With r2SCAN+rVV10, we obtain for amorphous In55Ga21Sn14W10 oxide (remark: a learned potential made the glass) an average Ga Born effective charge Z* of 3.05 e, an average In Born effective charge Z* of 3.37 e, an average O Born effective charge Z* of -2.12 e, an average Sn Born effective charge Z* of 4.12 e and an average W Born effective charge Z* of 5.76 e.
Calculations on amorphous ZnO–Ga$_2$O$_3$–Al$_2$O$_3$ (87.6 mol% ZnO, 6.7 mol% Ga$_2$O$_3$, 5.6 mol% Al$_2$O$_3$) with r2SCAN+rVV10 (remark: a learned potential made the glass) yield an average Al Born effective charge Z* of 2.66 e, an average Ga Born effective charge Z* of 2.83 e, an average O Born effective charge Z* of -2.00 e and an average Zn Born effective charge Z* of 2.07 e.
With r2SCAN+rVV10, we obtain for amorphous Hf$_{0.91}$Zr$_{0.09}$O$_{1.8}$N$_{0.14}$ (remark: a learned potential made the glass) an average Hf Born effective charge Z* of 5.00 e, an average N Born effective charge Z* of -3.12 e, an average O Born effective charge Z* of -2.55 e and an average Zr Born effective charge Z* of 5.03 e.
Calculations on amorphous Hf46Si36Zr18 oxide with r2SCAN+rVV10 (remark: a learned potential made the glass) yield an average Hf Born effective charge Z* of 4.79 e, an average O Born effective charge Z* of -2.18 e, an average Si Born effective charge Z* of 3.53 e and an average Zr Born effective charge Z* of 4.82 e.
With r2SCAN+rVV10, we obtain for amorphous La$_2$O$_3$-Y$_2$O$_3$-Al$_2$O$_3$ (molar ratio 73:18:9) (remark: a learned potential made the glass) an average Al Born effective charge Z* of 2.60 e, an average La Born effective charge Z* of 4.04 e, an average O Born effective charge Z* of -2.56 e and an average Y Born effective charge Z* of 3.71 e.
With r2SCAN+rVV10, we obtain for amorphous Hf50Si24Ba15Ti11 oxide (remark: a learned potential made the glass) an average Ba Born effective charge Z* of 2.81 e, an average Hf Born effective charge Z* of 4.74 e, an average O Born effective charge Z* of -2.21 e, an average Si Born effective charge Z* of 3.45 e and an average Ti Born effective charge Z* of 4.38 e.
Calculations on amorphous Ta$_2$O$_5$–Y$_2$O$_3$ (78 mol% Ta$_2$O$_5$, 22 mol% Y$_2$O$_3$) with r2SCAN+rVV10 (remark: a learned potential made the glass) yield an average O Born effective charge Z* of -2.47 e, an average Ta Born effective charge Z* of 6.03 e and an average Y Born effective charge Z* of 4.14 e.
With r2SCAN+rVV10, we obtain for amorphous Nb$_2$O$_5$–SiO$_2$–TeO$_2$ (21.2 mol% Nb$_2$O$_5$, 8.5 mol% SiO$_2$, 70.3 mol% TeO$_2$) (remark: a learned potential made the glass) an average Nb Born effective charge Z* of 6.33 e, an average O Born effective charge Z* of -2.30 e, an average Si Born effective charge Z* of 3.98 e and an average Te Born effective charge Z* of 4.33 e.
With r2SCAN+rVV10, we obtain for amorphous Si38Se62 (remark: a learned potential made the glass) an average Se Born effective charge Z* of -1.17 e and an average Si Born effective charge Z* of 1.91 e.
With r2SCAN+rVV10, we obtain for amorphous Si33Te67 (remark: a learned potential made the glass) an average Si Born effective charge Z* of 1.69 e and an average Te Born effective charge Z* of -0.83 e.
With r2SCAN+rVV10, we obtain for amorphous Si oxynitride with 50% N (remark: a learned potential made the glass) an average N Born effective charge Z* of -2.18 e, an average O Born effective charge Z* of -1.85 e and an average Si Born effective charge Z* of 3.23 e.
Calculations on amorphous SiO$_2$–TiO$_2$–P$_2$O$_5$–ZrO$_2$ (65.6 mol% SiO$_2$, 19.4 mol% TiO$_2$, 7.5 mol% P$_2$O$_5$, 7.5 mol% ZrO$_2$) with r2SCAN+rVV10 (remark: a learned potential made the glass) yield an average O Born effective charge Z* of -1.79 e, an average P Born effective charge Z* of 3.64 e, an average Si Born effective charge Z* of 3.51 e, an average Ti Born effective charge Z* of 4.12 e and an average Zr Born effective charge Z* of 4.37 e.
With r2SCAN+rVV10, we obtain for amorphous Hf88Ba12 oxynitride with 41% N (remark: a learned potential made the glass) an average Ba Born effective charge Z* of 2.93 e, an average Hf Born effective charge Z* of 4.67 e, an average N Born effective charge Z* of -3.19 e and an average O Born effective charge Z* of -2.64 e.
Calculations on amorphous SiO$_2$–La$_2$O$_3$–CaO (68.2 mol% SiO$_2$, 17.6 mol% La$_2$O$_3$, 14.1 mol% CaO) with r2SCAN+rVV10 (remark: a learned potential made the glass) yield an average Ca Born effective charge Z* of 2.42 e, an average La Born effective charge Z* of 3.97 e, an average O Born effective charge Z* of -1.93 e and an average Si Born effective charge Z* of 3.19 e.
Calculations on amorphous Ge$_8$Te$_{27}$S$_{65}$ (at.%) with r2SCAN+rVV10 (remark: a learned potential made the glass) yield an average Ge Born effective charge Z* of 2.75 e, an average S Born effective charge Z* of -0.78 e and an average Te Born effective charge Z* of 1.03 e.
With r2SCAN+rVV10, we obtain for amorphous Si55B45 oxynitride with 37% N (remark: a learned potential made the glass) an average B Born effective charge Z* of 2.09 e, an average N Born effective charge Z* of -1.99 e, an average O Born effective charge Z* of -1.73 e and an average Si Born effective charge Z* of 3.26 e.
Calculations on amorphous ZrO$_2$–La$_2$O$_3$–HfO$_2$ (82.6 mol% ZrO$_2$, 8.7 mol% La$_2$O$_3$, 8.7 mol% HfO$_2$) with r2SCAN+rVV10 (remark: a learned potential made the glass) yield an average Hf Born effective charge Z* of 5.00 e, an average La Born effective charge Z* of 4.31 e, an average O Born effective charge Z* of -2.60 e and an average Zr Born effective charge Z* of 5.11 e.
With r2SCAN+rVV10, we obtain for amorphous La46Hf40Sc14 oxide (remark: a learned potential made the glass) an average Hf Born effective charge Z* of 4.85 e, an average La Born effective charge Z* of 4.18 e, an average O Born effective charge Z* of -2.58 e and an average Sc Born effective charge Z* of 3.65 e.
Calculations on amorphous P5Se70Te25 with r2SCAN+rVV10 (remark: a learned potential made the glass) yield an average P Born effective charge Z* of 2.01 e, an average Se Born effective charge Z* of -0.53 e and an average Te Born effective charge Z* of 1.10 e.
Calculations on amorphous Hf55Zr29Si16 oxide with r2SCAN+rVV10 (remark: a learned potential made the glass) yield an average Hf Born effective charge Z* of 4.98 e, an average O Born effective charge Z* of -2.40 e, an average Si Born effective charge Z* of 3.59 e and an average Zr Born effective charge Z* of 5.10 e.
With r2SCAN+rVV10, we obtain for amorphous Sb27Si19Se54 (remark: a learned potential made the glass) an average Sb Born effective charge Z* of 1.27 e, an average Se Born effective charge Z* of -1.48 e and an average Si Born effective charge Z* of 2.32 e.
Calculations on amorphous Ga$_2$O$_3$-doped In$_2$O$_3$ (19 mol% Ga$_2$O$_3$) with r2SCAN+rVV10 (remark: a learned potential made the glass) yield an average Ga Born effective charge Z* of 3.01 e, an average In Born effective charge Z* of 3.25 e and an average O Born effective charge Z* of -2.14 e.
Calculations on amorphous Sb$_{40}$Se$_{47}$S$_{13}$ (at.%) with r2SCAN+rVV10 (remark: a learned potential made the glass) yield an average S Born effective charge Z* of -2.36 e, an average Sb Born effective charge Z* of 3.29 e and an average Se Born effective charge Z* of -2.15 e.
With r2SCAN+rVV10, we obtain for amorphous Zr48Ta25Si16Y11 oxide (remark: a learned potential made the glass) an average O Born effective charge Z* of -2.40 e, an average Si Born effective charge Z* of 3.67 e, an average Ta Born effective charge Z* of 5.76 e, an average Y Born effective charge Z* of 3.99 e and an average Zr Born effective charge Z* of 5.17 e.
With r2SCAN+rVV10, we obtain for amorphous B$_{69}$N$_{31}$ (at.%, ρ = 2.935 g/cm³) (remark: a learned potential made the glass) an average B Born effective charge Z* of 1.05 e and an average N Born effective charge Z* of -2.35 e.
Calculations on amorphous In$_2$O$_3$–SnO$_2$–Al$_2$O$_3$ (60.2 mol% In$_2$O$_3$, 30.5 mol% SnO$_2$, 9.3 mol% Al$_2$O$_3$) with r2SCAN+rVV10 (remark: a learned potential made the glass) yield an average Al Born effective charge Z* of 2.89 e, an average In Born effective charge Z* of 3.27 e, an average O Born effective charge Z* of -2.10 e and an average Sn Born effective charge Z* of 3.94 e.
With r2SCAN+rVV10, we obtain for amorphous Al$_{0.56}$Zr$_{0.26}$Hf$_{0.18}$O$_{0.69}$N$_{0.69}$ (remark: a learned potential made the glass) an average Al Born effective charge Z* of 2.79 e, an average Hf Born effective charge Z* of 4.58 e, an average N Born effective charge Z* of -2.88 e, an average O Born effective charge Z* of -2.39 e and an average Zr Born effective charge Z* of 4.73 e.
Calculations on amorphous Ta$_2$O$_5$–SiO$_2$–HfO$_2$–Al$_2$O$_3$ (40 mol% Ta$_2$O$_5$, 26.7 mol% SiO$_2$, 25.2 mol% HfO$_2$, 8.1 mol% Al$_2$O$_3$) with r2SCAN+rVV10 (remark: a learned potential made the glass) yield an average Al Born effective charge Z* of 3.25 e, an average Hf Born effective charge Z* of 4.96 e, an average O Born effective charge Z* of -2.23 e, an average Si Born effective charge Z* of 3.75 e and an average Ta Born effective charge Z* of 5.65 e.
With r2SCAN+rVV10, we obtain for amorphous Si oxynitride with 52% N (remark: a learned potential made the glass) an average N Born effective charge Z* of -2.21 e, an average O Born effective charge Z* of -1.86 e and an average Si Born effective charge Z* of 3.24 e.
With r2SCAN+rVV10, we obtain for amorphous Al67Li20Ti13 oxide (remark: a learned potential made the glass) an average Al Born effective charge Z* of 2.79 e, an average Li Born effective charge Z* of 1.09 e, an average O Born effective charge Z* of -1.91 e and an average Ti Born effective charge Z* of 4.03 e.
Calculations on amorphous ZrO$_2$-HfO$_2$ (47 mol% HfO$_2$, balance ZrO$_2$) with r2SCAN+rVV10 (remark: a learned potential made the glass) yield an average Hf Born effective charge Z* of 5.04 e, an average O Born effective charge Z* of -2.54 e and an average Zr Born effective charge Z* of 5.13 e.
With r2SCAN+rVV10, we obtain for amorphous Si$_{0.6}$B$_{0.4}$O$_{0.75}$N$_{0.7}$ (remark: a learned potential made the glass) an average B Born effective charge Z* of 2.11 e, an average N Born effective charge Z* of -2.06 e, an average O Born effective charge Z* of -1.78 e and an average Si Born effective charge Z* of 3.24 e.